{"formula": "β-Si3N4", "case": "carbon dopant on a nitrogen site, 2c site of nitrogen (threefold axis), +1 charge state, off-site relaxed C, no scattering by free carriers, 1·10²⁰ defects per cm³, direction average", "xc": "HSE06 (partly with r2SCAN force constants) + T-matrix and Boltzmann transport", "remark": "the same calculation in r2SCAN missed its lab check on dopants that give free carriers; the defect's scattering is probably a little low; this method makes the pure crystal's conductivity far too high", "200 K lattice thermal conductivity [W/(m·K)]": 224, "400 K lattice thermal conductivity [W/(m·K)]": 102, "600 K lattice thermal conductivity [W/(m·K)]": 66.5}
{"formula": "4H-SiC", "case": "hydrogen dopant on a carbon site, 4H polytype, H displaced from the quasi-cubic C site, q = -1, defect density 1e20 cm^-3, without phonon-carrier scattering, orientation-averaged", "xc": "PBEsol (partly with r2SCAN force constants) + T-matrix and Boltzmann transport", "remark": "the same calculation in r2SCAN missed its lab check on dopants that give free carriers; the defect's scattering is probably a little low; from a small supercell, whose images affect the defect strongly; rough, as a distortion around the defect is nearly unstable", "200 K lattice thermal conductivity [W/(m·K)]": 135, "400 K lattice thermal conductivity [W/(m·K)]": 83.3, "600 K lattice thermal conductivity [W/(m·K)]": 63.8}
{"formula": "cubic BAs", "case": "nickel dopant on a boron site, N_defect = 1e20 cm^-3, charge state +1, free-carrier scattering omitted", "xc": "r2SCAN + T-matrix and Boltzmann transport", "remark": "this method missed its lab check on dopants that give free carriers; rough, as its electronic state depends on the k-points", "200 K lattice thermal conductivity [W/(m·K)]": 107, "400 K lattice thermal conductivity [W/(m·K)]": 77.4, "600 K lattice thermal conductivity [W/(m·K)]": 65.3}
{"formula": "ZnTe", "sg": "F-43m", "case": "C on Te's site, charge -2, no free-carrier scattering, 1e20 defects/cm³", "xc": "HSE06 (partly with r2SCAN force constants) + T-matrix and Boltzmann transport", "remark": "the same calculation in r2SCAN missed its lab check on dopants that give free carriers; the defect's scattering is probably a little low", "200 K lattice thermal conductivity [W/(m·K)]": 16.1, "400 K lattice thermal conductivity [W/(m·K)]": 8.97, "600 K lattice thermal conductivity [W/(m·K)]": 5.98}